Calculated properties

crystal & symmetry & method & remark & result \\
\hline
Na$_{5}$Ho$_{4}$Si$_{4}$O$_{16}$F & I$\bar{4}$ & r²SCAN & signs depend on the cell's orientation & d14 coefficient -1.1 pC/N; d15 coefficient -0.2 pC/N; d31 coefficient -3.2 pC/N; d36 coefficient -3.1 pC/N \\
AuGaTe$_{4}$Zn$_{2}$ & I-42m & r2SCAN+rVV10 and r2SCAN & signs depend on the cell's orientation & d14 coefficient -0.3 pC/N; d36 coefficient -2.3 pC/N \\
MgCoCr4O8 & F-43m & r2SCAN+U and HSE06 & signs depend on the cell's orientation & d14 coefficient -1.4 pC/N \\
Cu2ZnSiSe4 & I-42m & r²SCAN & signs depend on the cell's orientation & d14 coefficient -0.3 pC/N; d36 coefficient 0.3 pC/N \\
Ni$_{2}$O$_{6}$PdTi & R3 & r2SCAN+U and HSE06 & signs depend on the cell's orientation & d11 coefficient -1.4 pC/N; d14 coefficient -6.6 pC/N; d15 coefficient 10.9 pC/N; d22 coefficient 2.5 pC/N; d31 coefficient -1.2 pC/N; d33 coefficient 5.8 pC/N \\
Co$_{3}$S$_{2}$Se$_{2}$V & Cmm2 & r2SCAN and HSE06 & signs depend on the cell's orientation & d15 coefficient 2.1 pC/N; d24 coefficient 2.5 pC/N; d31 coefficient 1.2 pC/N; d32 coefficient -0.1 pC/N; d33 coefficient -0.3 pC/N \\
lithium gallosilicate bromide sodalite (BrGa$_{3}$Li$_{4}$O$_{12}$Si$_{3}$) & - & r²SCAN & signs depend on the cell's orientation & d14 coefficient 4.3 pC/N \\
AsCuNi$_{2}$O$_{6}$ & R3 & r2SCAN+U and HSE06 & signs depend on the cell's orientation & d11 coefficient -3.4 pC/N; d14 coefficient 5.2 pC/N; d15 coefficient -13.4 pC/N; d22 coefficient -2.5 pC/N; d31 coefficient 0.7 pC/N; d33 coefficient -5.3 pC/N \\
CuInGa4Se8 & P-42m & r2SCAN+rVV10 and r2SCAN & signs depend on the cell's orientation & d14 coefficient -4.0 pC/N; d36 coefficient -1.8 pC/N \\
NbRhSn & F-43m & r²SCAN & signs depend on the cell's orientation & d14 coefficient -11.8 pC/N \\
As$_{4}$BeMgSi$_{2}$ & I-4 & r²SCAN & signs depend on the cell's orientation & d14 coefficient 0.3 pC/N; d15 coefficient 0.8 pC/N; d31 coefficient 0.0 pC/N; d36 coefficient 0.9 pC/N \\
F$_{12}$MgSb$_{2}$ & C2 & r2SCAN+rVV10 and r2SCAN & signs depend on the cell's orientation & d14 coefficient 3.6 pC/N; d16 coefficient 2.7 pC/N; d21 coefficient 1.3 pC/N; d22 coefficient -1.4 pC/N; d23 coefficient 0.1 pC/N; d25 coefficient -3.2 pC/N \\
Al$_{3}$GaSb$_{4}$ & P-43m & r2SCAN+rVV10 and r2SCAN & signs depend on the cell's orientation & d14 coefficient -2.8 pC/N \\
CuLa$_{3}$O$_{6}$ & Cmc2$_{1}$ & r2SCAN and HSE06 & signs depend on the cell's orientation & d15 coefficient 2.1 pC/N; d24 coefficient 1.4 pC/N; d31 coefficient -0.7 pC/N; d32 coefficient -2.5 pC/N; d33 coefficient 0.6 pC/N \\
BaAu2SnSeS3 & P1 & r2SCAN+rVV10 and r2SCAN & signs depend on the cell's orientation & d21 coefficient 4.8 pC/N; d22 coefficient 0.7 pC/N; d23 coefficient -5.3 pC/N; d24 coefficient 6.0 pC/N; d25 coefficient 4.1 pC/N; d26 coefficient 2.8 pC/N \\
NaSrAs & P-62m & r2SCAN+rVV10 and r2SCAN & signs depend on the cell's orientation & d11 coefficient -1.8 pC/N \\
BaGe$_{2}$HfO$_{7}$ & C2 & r²SCAN & signs depend on the cell's orientation & d14 coefficient -3.0 pC/N; d16 coefficient 12.8 pC/N; d21 coefficient 0.3 pC/N; d22 coefficient -3.8 pC/N; d23 coefficient -0.1 pC/N; d25 coefficient 2.3 pC/N \\
B$_{3}$Ca$_{4}$GdO$_{10}$ & Cm & r2SCAN and HSE06 & signs depend on the cell's orientation & d31 coefficient 2.8 pC/N; d32 coefficient 3.2 pC/N; d33 coefficient -3.5 pC/N; d35 coefficient -0.7 pC/N \\
BiNO$_{5}$Sr & Cm & r²SCAN & signs depend on the cell's orientation & d31 coefficient 0.7 pC/N; d32 coefficient -1.3 pC/N; d33 coefficient -1.6 pC/N; d35 coefficient 0.7 pC/N \\
Mg2InPN4 & Pmn21 & r²SCAN & signs depend on the cell's orientation & d15 coefficient 5.4 pC/N; d24 coefficient 5.5 pC/N; d31 coefficient 2.8 pC/N; d32 coefficient 3.3 pC/N; d33 coefficient -6.1 pC/N \\
BaCu$_{2}$F$_{2}$S$_{2}$Sr & P4mm & r²SCAN & signs depend on the cell's orientation & d15 coefficient -4.1 pC/N; d31 coefficient -1.7 pC/N; d33 coefficient 1.4 pC/N \\
GeHg$_{2}$Se$_{4}$ & I-4 & r2SCAN+rVV10 and r2SCAN & signs depend on the cell's orientation & d14 coefficient 17.9 pC/N; d15 coefficient -0.9 pC/N; d31 coefficient -5.8 pC/N; d36 coefficient 10.8 pC/N \\
In$_{2}$S$_{3}$SeZn & P1 & r2SCAN+rVV10 and r2SCAN & signs depend on the cell's orientation & d31 coefficient -2.5 pC/N; d32 coefficient 2.1 pC/N; d33 coefficient 0.3 pC/N; d34 coefficient -0.4 pC/N; d35 coefficient -1.0 pC/N; d36 coefficient 9.3 pC/N \\
Cs$_{2}$Mo$_{3}$O$_{12}$Te & P6$_{3}$ & r²SCAN & signs depend on the cell's orientation & d14 coefficient 1.1 pC/N; d15 coefficient 37.1 pC/N; d31 coefficient -4.7 pC/N; d33 coefficient 23.4 pC/N \\